Simulation summary

[r2SCAN meta-GGA] Ge7Si3 [R3m]: atomic volume = 21.9 Å³/atom
[r2SCAN meta-GGA] YSc3Cu4Si4 [No. 12]: atomic volume = 16.6 Å³/atom
[DFT (PBEsol)] YLu3Sb2S2 [Cm]: atomic volume = 23.0 Å³/atom
[DFT (PBEsol)] Hg3ZnSeTe3 [No. 25], under biaxial strain of +1.6% in the (001) plane: atomic volume = 31.6 Å³/atom